Calculated properties

DFT (r2SCAN) predicts that HgLiKSe2 (I-4m2) has a ρ of 5.168 g cm⁻³, an average nearest-neighbor distance of 2.868 angstrom, an a-axis lattice constant of 4.295 angstrom, a c of 14.10 angstrom and an average nearest-neighbor distance at the 4-coordinate Hg site of 2.689 angstrom.
hybrid DFT (HSE06) gives AlNi2 (Cmc21) (pressurized to 2.5 GPa) (remark: without LO-TO splitting) a highest optical phonon frequency at Γ of 363 cm⁻¹.
DFT (r2SCAN) predicts that La6AsP3Se2 (C2) (biaxial ε∥ = +2.4%, (100) plane) has a mean atomic volume of 29.1 A^3/atom.
DFT (PBEsol) gives Mg4SeTe3 (I-42m) (remark: without LO-TO splitting) a highest optical phonon frequency at Γ of 290 cm⁻¹.
DFT-LDA predicts that Ge3SeTe2 (P3m1) has a lowest ω_opt(Γ) (< 0 if imaginary) of 63.89 cm⁻¹.
DFT (r2SCAN) predicts that RhLiRbCsBr6 (P3m1) (biaxial ε∥ = +3%, (11-20) plane) has an E_strain of 4.527 meV atom⁻¹ and an average in-plane stress (tensile positive) of 0.716 GPa.
MACE-MPA-0 (machine-learned potential) predicts that CdZnMg2Se4 (I-4) has a C44 of 26.43 GPa, a VRH Poisson's ratio of 0.327, a longitudinal wave velocity of the polycrystalline aggregate of 4.114 km/s, a transverse acoustic velocity vT in polycrystalline form of 2.086 km/s and a Debye temperature from elastic wave velocities of 232.1 K.
DFT (PBEsol) predicts that Li7O2Cl3 (I4/mmm) (in the Li7O2Br3 lattice) has a lowest ω_opt(Γ) (< 0 if imaginary) of 66.80 cm⁻¹, an orientationally averaged electronic relative permittivity εr,∞ of 3.046, a mean long-wavelength refractive index of 1.745 and an extraordinary minus ordinary refractive index of -0.003.